Computed values

compound  space group  case  theory  remark  maximum stable charge state, q_max [e]  lowest value of q among the stable charge states [e]
ordered Ga0.875Al0.125As  F-43m, cubic  Li_Ga, site 24g of an ordered alloy, 4 As neighbours, ⟨d⟩ = 2.46 Å  HSE06  a further charge may be stable  0.00  -2
cubic scandium(III) oxide  Ia-3, cubic  Be_Sc, Wyckoff position 24d, coordinated by 6 O at an average distance of 2.12 Å  DD-RSH-CAM  a further charge may be stable; this method missed its lab check  3  -1
luzonite Ga0.75Al0.25As  P-43m, cubic  Hf_Ga, chemically ordered alloy  HSE06  this method missed its lab check  1  0.00
ordered Ga0.25Al0.75P  P-43m, cubic  O_i, chemically ordered alloy  HSE06  a lower state may be missing; this method missed its lab check  0.00  -2
Ga3AlP4  P-43m  Mg on Al's site, an ordered alloy  HSE06  not checked against measurements  0.00  -1
magnesium aluminum oxide spinel  Fd-3m, cubic  Cd_Al  DD-RSH-CAM  a lower state may be missing; a further charge may be stable; this method missed its lab check  1  -1
ordered Ga0.5Al0.5Sb  P-4m2, tetragonal  substitutional vanadium on the Al site, chemically ordered alloy  DD-RSH-CAM  this method missed its lab check  0.00  -1